compound; system; theory; remark; energy relative to the bulk α (corundum, R-3c) phase and free H2O at 0 K [meV per cation]; energy of the crystal that it was cut from relative to the bulk α (corundum, R-3c) phase [meV per cation]
a free-standing (001) film of 6 cation layers cut from θ (C2/m) Al2O3; indexed on a 11.8 × 2.9 × 5.6 Å cell, 2×1 cell, with 3 H2O taken up on each face per 34 Å² cell; PBEsol on r2SCAN+rVV10 geometries; not checked against measurements; -0.2; 94.7